{"compound": "B20 cobalt monogermanide", "space_group": "P2₁3, No. 198", "method": "LDA", "mean atomic volume [Å³ per atom]": 11.6}
{"compound": "RuGa3", "space_group": "P42/mnm", "system": "(100) surface, 12.8 Å film", "method": "LDA", "average nearest-neighbor distance [Å]": 2.420, "z_max − z_min of the slab's atomic positions [Å]": 11.46, "minimum interatomic distance [Å]": 2.392}
{"compound": "ordered As₂S₁.₅Se₁.₅", "space_group": "Cm, No. 8", "system": "2D sheet, 2 layers", "method": "GLLB-SC", "calculated band gap E_g [eV]": 1.52, "expt.": "bulk As2S1.5Se1.5 (amorphous): optical gap 2.0 eV"}
{"compound": "ordered Mg₀.₅Zn₀.₅Te", "space_group": "P3m1, No. 156", "method": "HSE", "calculated band gap E_g [eV]": 2.19}